DFT results

* Y$_5$InSe$_4$ (I4/m), (310) slab: r²SCAN+rVV10 surface energy 0.8 J/m²
* HfTe$_5$ (Cmcm): r²SCAN+rVV10 net magnetic moment μ 0.0 μB/atom
* Li2Ti3NbN6 (C2/m): DFT-r2SCAN net magnetic moment μ 0.0 μB/atom
* CsLiZnS2 (I-4m2): DFT-HSE06 mean atomic volume 23 A^3/atom
* Fe$_2$B$_7$ (Pbam): DFT-r2SCAN mean atomic volume 7 A^3/atom
* Ba3TiO5 (I4/mcm): DFT-r2SCAN volumetric mass density 5.64 g/cm3, energy relative to competing phases -7 meV atom⁻¹, E$_{coh}$ 5.95 eV per atom
* ZnTe: AMSET (on r²SCAN's bands) electron mobility in the photodiode 762.5 cm² V⁻¹ s⁻¹, μ$_p$ in the photodiode 99.5 cm² V⁻¹ s⁻¹
* Ba$_2$OTe (P4/nmm), (001) slab: r²SCAN+rVV10 surface energy 0.3 J/m²
* La$_2$MgO$_4$ (Cmce), start: r²SCAN, carriers: holes: G0W0 from r²SCAN, with spin-orbit coupling where it matters, averaged at 300 K, over all directions average hole effective mass (G0W0) 3.29 m_e
* ZnInAsTe (R3m): G0W0 from r²SCAN (with r²SCAN's spin-orbit coupling added) calculated min. direct gap (G0W0, incl. SOC) 0.94 eV, calculated offset of the smallest direct gap above the band gap in G0W0 with SOC 0.00 eV
* YWN$_2$ (Pnma): r²SCAN+rVV10 volumetric mass density 10.50 g/cm3, energy relative to competing phases -36 meV atom⁻¹, E$_{coh}$ 6.90 eV per atom, DOS at the Fermi level 0.06 per eV per atom
* Sr3N2 (Ia-3), (110) surface: r²SCAN+rVV10 (remark: may be polar) surface energy 0.8 J/m²